As measured, bulk Mo2C (phase not stated) has a band gap of 0 eV (a metal, no gap). With HISS+SOC, we obtain for the Mo2C(010) surface in Pnnm, orthorhombic (thickness t = 13.0 Å) a computed band gap of 0.00 eV.
With PBE0, we obtain for InAl2GaBP5 in Cm, monoclinic a computed band gap of 1.73 eV.
With HSE, we obtain for a thin (010)-oriented layer of AgCo2NiF8 (~10 Å thick, indexed on the ordered crystal's axes, outermost F replaced by H) a computed band gap of 0.00 eV.
With HSE, we obtain for a (100) film of SrAg5In (about 7 Å thick, with Li for the outermost Ag) a computed band gap of 0.00 eV.
With HISS, we obtain for the Sc5Ru4Rh(101) surface in P4/mmm, tetragonal (thickness t = 9.3 Å) a computed band gap of 0.00 eV.
Calculations on Ag3ZnIn3 in P6_3/mmc, hexagonal with HSE yield a computed band gap of 0.00 eV.
With GGA-PBEsol, we obtain for AuCu4Zn4 in I4/mmm, tetragonal a computed band gap of 0.00 eV.
With LDA, we obtain for the (001) surface of NbNi3 in Pmmn (13.5 Å film) a computed band gap of 0.00 eV.
With HSE, we obtain for InNbO4 in C2/m, monoclinic a computed band gap of 5.15 eV.
Calculations on the Ag2Cu7Al3(010) surface in Imm2, orthorhombic (thickness t = 5.5 Å) with HISS yield a computed band gap of 0.00 eV.
Calculations on the (100) surface of SrCuPtGe2 in I-4m2 (8.6 Å film) with r2SCAN+SOC yield a computed band gap of 0.00 eV.
Calculations on the VSnO2(11-20) surface in R-3m, rhombohedral (thickness t = 7.6 Å) with HSE yield a computed band gap of 0.00 eV.
Experiment gives bulk Cu3AsSe4 (I-42m) a band gap of 0.88 eV (298 K). Calculations on the Cu3AsSe4(110) surface in Pmn2_1, orthorhombic (thickness t = 10.1 Å) with HSE yield a computed band gap of 0.00 eV.
Calculations on InGa2P2Sb in Cm, monoclinic with GGA-PBEsol (remark: doubtful: the gap is so narrow that the bands may be crossed or inverted) yield a computed band gap of 0.02 eV.
Calculations on the (0001) surface of Ir2Pt in P-3m1 (20.0 Å film) with r2SCAN+SOC yield a computed band gap of 0.00 eV.
Calculations on the Ba4SbI5(100) surface in C2/m, monoclinic (thickness t = 10.1 Å) with HSE12 yield a computed band gap of 2.34 eV.
With GGA-PBEsol, we obtain for Ag2AuIn2Sb2 in P-1, triclinic a computed band gap of 0.00 eV.
With r²SCAN, we obtain for the Sc4PtAu2Zn(11-20) surface in R-3m, rhombohedral (thickness t = 7.0 Å) a computed band gap of 0.00 eV.
With GGA-PBEsol, we obtain for Ir5RhCo10 in C222, orthorhombic a computed band gap of 0.00 eV.
Calculations on InSn3 in P-6m2, hexagonal with r²SCAN yield a computed band gap of 0.00 eV.
With r²SCAN, we obtain for the CoSn4(001) surface in I4_1/acd, tetragonal (thickness t = 17.3 Å) a computed band gap of 0.00 eV.
With HSE, we obtain for a thin (001)-oriented layer of Ra2AuO3 (ca. 13 Å thick, in the ordered crystal's own setting) a computed band gap of 0.00 eV.
Calculations on CmCl3 in P6_3/m, hexagonal with GGA-PBEsol yield a computed band gap of 2.54 eV.
Calculations on ZrNbPd12Sb2 in I4/mmm, tetragonal with rev-vdW-DF2 yield a computed band gap of 0.00 eV.
Calculations on the In6Al7(10-11) surface in R-3m, rhombohedral (thickness t = 14.3 Å) with r²SCAN yield a computed band gap of 0.00 eV.
Calculations on the MgSc2N(10-10) surface in P6_3/mmc, hexagonal (thickness t = 8.3 Å) with HSE yield a computed band gap of 0.00 eV.
With HSE, we obtain for the Y5CS5(100) surface in C2/m, monoclinic (thickness t = 17.2 Å) a computed band gap of 0.00 eV.
Calculations on a two-dimensional crystal of Hf3S2SeTe3 in P31m, trigonal (number of layers: 1) with TM (remark: doubtful: the gap is so narrow that the bands may be crossed or inverted) yield a computed band gap of 0.07 eV.
With GGA-PBEsol, we obtain for the RbCrSe2(11-20) surface in P-3m1, trigonal (thickness t = 3.8 Å) a computed band gap of 0.00 eV.
Calculations on ScPdCu in Cmcm, orthorhombic with r²SCAN yield a computed band gap of 0.00 eV.
With PBEsol+SOC, we obtain for the Ni3Cu(11-20) surface in R-3m, rhombohedral (thickness t = 3.7 Å) a computed band gap of 0.00 eV.
With HSE, we obtain for BaInGa2Ge in C2, monoclinic a computed band gap of 0.00 eV.